DFT results

C (Fd-3m), O$_\text{C}$-Al$_\text{C}$ associate, charge -2, spin 1/2, about C1 symmetry, nucleus: C with 4 C at 1.53 to 1.55 Å, 2.33 Å from the atom with the most spin
functional: PBEsol on HSE06 geometries
isotropic HFCC for ¹³C: 21.3 MHz
¹³C anisotropic hyperfine parameter b (A∥ = a + 2b): 1.72 MHz
spin density integrated over the atom's Voronoi cell: 0.018 electrons

3C-SiC (F-43m), Mn on Si's site, 3C polytype, charge +1, spin 1, about Td symmetry, nucleus: C with 4 Si at 1.88 to 1.89 Å, 4.75 Å from the atom with the most spin, mean of 12 alike
functional: DD-PBE0 on HSE06 geometries
remark: may be spin-contaminated
isotropic HFCC for ¹³C: -0.09 MHz
¹³C anisotropic hyperfine parameter b (A∥ = a + 2b): -0.29 MHz
spin density integrated over the atom's Voronoi cell: -0.008 electrons